First-principles data

crystal, space group, functional, electron density of states mass [m_e], effective density of conduction states at 300 K [per cm³], distance to the next conduction band of its spin [eV], distance to the conduction bottom of the other spin [eV], hole density of states mass [m_e], effective density of valence states at 300 K [per cm³]
F12Mg3MnRb4, "Im-3m, cubic", r²SCAN+U, 0.32, 4.5e+18, 2.66, 0.35, 25, 3.1e+21